HfCoSi(100) surface [No. 129], 9.2 Å film
functional: GGA-PBEsol
electronic DOS in a window of about ±0.2 eV centered on the Fermi energy: 0.701 states/eV per atom

CaGe2P2 [No. 166]
functional: r2SCAN+rVV10
electronic DOS in a window of about ±0.2 eV centered on the Fermi energy: 0.064 states/eV per atom

Y3RhGa3Si2 [No. 189]
functional: r²SCAN
electronic DOS in a window of about ±0.2 eV centered on the Fermi energy: 0.230 states/eV per atom

YCu3P2(11-20) surface [No. 164], 5.9 Å film
functional: GGA-PBEsol
electronic DOS in a window of about ±0.2 eV centered on the Fermi energy: 0.338 states/eV per atom

BaMn2Bi2(100) surface [No. 139], 6.8 Å film
functional: HSE
remark: not the ground state
electronic DOS in a window of about ±0.2 eV centered on the Fermi energy: 0.380 states/eV per atom
maximum local spin moment: 4.066 μB

Sc5PdGa4(110) surface [No. 123], 9.4 Å film
functional: WC
electronic DOS in a window of about ±0.2 eV centered on the Fermi energy: 0.821 states/eV per atom

Ni2AuCu8, (001) film, about 11 Å thick (on the ordered crystal's own axes), with Pt for the outermost Cu
functional: OFR2
electronic DOS in a window of about ±0.2 eV centered on the Fermi energy: 0.626 states/eV per atom

Mn3Co(110) surface [No. 225], 7.9 Å film
functional: HSE
electronic DOS in a window of about ±0.2 eV centered on the Fermi energy: 0.275 states/eV per atom
spin polarization around the Fermi energy: -4.93 %
maximum local spin moment: 4.226 μB